[LDA] PoTeCl2 (C2/m): volume = 27.5 Å³/atom
[PBEsol] wurtz-stannite Cu2ZnSiS4, +0.75% [001] uniaxial strain (remark: without LO-TO splitting): highest zone-center phonon frequency = 509 cm-1
[PBEsol] Mg4ZnCd3Al4 (P-43m): bulk modulus = 53 GPa
[HSE06] Y4RuCo (I422), fixed Sc4RuCo cell: density of states within about 0.2 eV of the Fermi level = 0.794 states/eV per atom